When the (010) face of titanium monosilicide (TiSi) (Cmmm, #65) (8.4-Å-thick slab) is calculated with GGA-PBE, the electron work function is 3.6 eV.